DFT results

Se_Si defect at film site 1 of Si/a-Ti0.50Si0.50 interface sample 11 (coordination environment: 6 Ti, 2 Si) by PET-MAD (a learned potential, unrelaxed) -> energy change on segregation from the bulk -1.05 eV
a-Ti0.50Si0.50/Si contact with Si-site In in the film (wide sample #10, site #10, neighbors 4 × Ti, 3 × Si) by r2SCAN (VASP, relaxed) -> energy change on segregation from the bulk -1.66 eV, electron SBH shift -0.0197 eV, dopant-induced volume change 10.4 Å³
As-on-Ge defect in atomic layer 4 (site 1, next to 4 Ge atoms) of the Ge/amorphous Ti0.50Ge0.50 junction, sample 2 by r2SCAN (VASP, relaxed) -> energy change on segregation from the bulk -0.412 eV, electron SBH shift -0.586 eV, dopant-induced volume change 4.53 Å³
amorphous Ti0.50(Si,Ge)0.50 contact to Si0.5Ge0.5 with Se substituted for Si at film site 30 (coordinated to 7 Ti and 1 Si, wide sample 9) by PET-MAD (a learned potential, unrelaxed) -> energy change on segregation from the bulk -1.68 eV
Sn_Si defect coordinated to 2 Ti and 3 Si at site 4 in plane 2 of Si/a-Ti0.50Si0.50 junction sample 23 by r2SCAN (VASP, relaxed) -> energy change on segregation from the bulk -0.99 eV, electron SBH shift -0.00598 eV, dopant-induced volume change 8.37 Å³
In for Si in plane 2 (site 2, with 2 Ge and 2 Si as neighbours) at a contact of amorphous Ni0.50(Si,Ge)0.50 on Si0.5Ge0.5, sample 1 by PET-MAD (a learned potential, unrelaxed) -> energy change on segregation from the bulk -0.145 eV
Ga substituting for Ge in an amorphous Ti0.50(Si,Ge)0.50 contact film on Si0.5Ge0.5 (sample 3, site 13, 8 Ti and 1 Si neighbors) by r2SCAN (VASP, relaxed) -> energy change on segregation from the bulk -0.118 eV, electron SBH shift 0.00168 eV, dopant-induced volume change 0.391 Å³
As_Si at the a-Ti0.50(Si,Ge)0.50/Si0.5Ge0.5 contact (sample 16, plane 1, site 1, nearest neighbours: 2 Ti, 3 Si) by PET-MAD (a learned potential, unrelaxed) -> energy change on segregation from the bulk -0.584 eV
B_Si defect at film site 8 of Si/a-Ti0.50Si0.50 interface sample 1 (coordination environment: 7 Ti, 1 Si) by HSE06+SOC -> energy change on segregation from the bulk -0.942 eV, electron SBH shift 0.0757 eV
sample 15 of the junction between amorphous Ti0.50(Si,Ge)0.50 and the underlying Si0.5Ge0.5 with one In atom in an interstice of the film (site 1, coordination shell of 1 Ti, 5 Ge and 2 Si) by PET-MAD (a learned potential, unrelaxed) -> energy change on segregation from the bulk -0.157 eV
P_Si defect coordinated to 2 Pt and 2 Si at site 1 in plane 1 of Si/a-Pt0.50Si0.50 junction sample 3 by r2SCAN (VASP, unrelaxed) -> energy change on segregation from the bulk -0.805 eV, electron SBH shift -0.0668 eV
Sb-on-Si defect in atomic layer 5 (site 4, next to 4 Si atoms) of the Si/amorphous Ti0.50Si0.50 junction, sample 14 by HSE06+SOC -> energy change on segregation from the bulk -0.486 eV, electron SBH shift -0.788 eV